Calculated properties

HSE predicts that MgZn3Se4 [R3m] has a unit-cell parameter a of 4.071 Å, a c of 40.02 Å, a ρ_calc of 4.651 g/cc and a mean NN distance of 2.478 Å.
HSE06+BSE gives Zn2MgS3 [Cmc2_1, No. 36] a n at 589 nm including e–h interaction of 2.420.
r²SCAN+SOC predicts that BiIn4 [P-3m1, No. 164] (+1.6% [1-100] uniaxial strain) has a volume per atom of 28 Å3/atom.
LDA gives ZrTa2C [Cmmm] a volume per atom of 16 Å3/atom.
HSE gives ZnPtY2 [Amm2, No. 38] a density of electronic states g(E) within roughly 0.2 eV on either side of the Fermi level of 0.657 states/eV per atom and a Fermi-surface average of vF of 3.886 10⁵ m/s.
rVV10 gives GaHgSSe [R3m, No. 160] a volume per atom of 25 Å3/atom.
GGA-PBEsol gives Zr4Hf4SiGe3 [I4mm] (remark: without LO-TO splitting) a highest phonon wavenumber at q = 0 (without LO–TO splitting) of 327 cm-1.
GGA-PBEsol gives RuV2TiN4 [P-3m1, No. 164] a bulk modulus of 336 GPa.